According to r2SCAN, Al₈Ir₅Os₂ (100) (Cmmm) (slab: large) has a CO adsorption energy (r2SCAN) of -1.90 eV. According to r2SCAN, the (0001) surface of Zr9In4C6 (R-3m) (slab: large) has a CO adsorption energy (r2SCAN) of -0.10 eV. At the r2SCAN level, CdMg₂F₆ (101̄1) (P3̄1m) shows a CO adsorption energy (r2SCAN) of -0.49 eV. According to r2SCAN, Hf4P3N2 (P63/mmc) (slab: large) (remark: −0.55 eV on another face) has a CO adsorption energy (r2SCAN) of -1.02 eV. According to r2SCAN, Sn₃Ag₂Ni (101̄3) (P6₃/mmc) (slab: large) has a CO adsorption energy (r2SCAN) of -1.39 eV.